Calculated properties

crystal	symmetry	case	theory	result
Sc₂Pt₂Au	No. 127	197Au Mössbauer spectrum	DFT-r2SCAN	Mössbauer quadrupole splitting of gold 2.95 mm/s; EFG tensor eigenvalue Vzz for Au 27.9 ×10²¹ V/m²; asymmetry parameter of the electric field gradient at Au 0.00
Mg3Ir2Si	Fd-3m	193Ir Mössbauer spectrum	DFT-r2SCAN	Mössbauer quadrupole splitting of iridium -2.67 mm/s; EFG tensor eigenvalue Vzz for Ir -17.3 ×10²¹ V/m²; asymmetry parameter of the electric field gradient at Ir 0.00
Sc4AuC2Bi	P-6m2	197Au Mössbauer spectrum	DFT-r2SCAN	Mössbauer quadrupole splitting of gold 0.22 mm/s; EFG tensor eigenvalue Vzz for Au 2.09 ×10²¹ V/m²; asymmetry parameter of the electric field gradient at Au 0.00
TiIrGe	No. 62	193Ir Mössbauer spectrum	DFT-r2SCAN	Mössbauer quadrupole splitting of iridium -0.99 mm/s; EFG tensor eigenvalue Vzz for Ir -6.08 ×10²¹ V/m²; asymmetry parameter of the electric field gradient at Ir 0.61
CsCeAuTe₃	No. 63	197Au Mössbauer spectrum	r2SCAN+rVV10	Mössbauer quadrupole splitting of gold -0.55 mm/s; EFG tensor eigenvalue Vzz for Au -5.21 ×10²¹ V/m²; asymmetry parameter of the electric field gradient at Au 0.14
KTlIrF₆	No. 163	193Ir Mössbauer spectrum	DFT-r2SCAN	Mössbauer quadrupole splitting of iridium -6.98 mm/s; EFG tensor eigenvalue Vzz for Ir -45.2 ×10²¹ V/m²; asymmetry parameter of the electric field gradient at Ir 0.07
Rb₂IrCl₄F₂	No. 12	193Ir Mössbauer spectrum	r2SCAN+rVV10	Mössbauer quadrupole splitting of iridium -6.27 mm/s; EFG tensor eigenvalue Vzz for Ir -40.5 ×10²¹ V/m²; asymmetry parameter of the electric field gradient at Ir 0.15
MgAu₂Sb	No. 123	197Au Mössbauer spectrum	DFT-r2SCAN	Mössbauer quadrupole splitting of gold -2.31 mm/s; EFG tensor eigenvalue Vzz for Au -21.8 ×10²¹ V/m²; asymmetry parameter of the electric field gradient at Au 0.02
NiIrSe4	C2/m	193Ir Mössbauer spectrum	r2SCAN+rVV10	Mössbauer quadrupole splitting of iridium 1.51 mm/s; EFG tensor eigenvalue Vzz for Ir 9.59 ×10²¹ V/m²; asymmetry parameter of the electric field gradient at Ir 0.37
KNaIrF₆	No. 149	193Ir Mössbauer spectrum	DFT-r2SCAN	Mössbauer quadrupole splitting of iridium 7.01 mm/s; EFG tensor eigenvalue Vzz for Ir 45.5 ×10²¹ V/m²; asymmetry parameter of the electric field gradient at Ir 0.00
Zr₄AuZn	No. 123	197Au Mössbauer spectrum	DFT-r2SCAN	Mössbauer quadrupole splitting of gold -2.25 mm/s; EFG tensor eigenvalue Vzz for Au -21.2 ×10²¹ V/m²; asymmetry parameter of the electric field gradient at Au 0.00
NbAuZnAl	Pmmm	197Au Mössbauer spectrum	DFT-r2SCAN	Mössbauer quadrupole splitting of gold 3.15 mm/s; EFG tensor eigenvalue Vzz for Au 29.6 ×10²¹ V/m²; asymmetry parameter of the electric field gradient at Au 0.13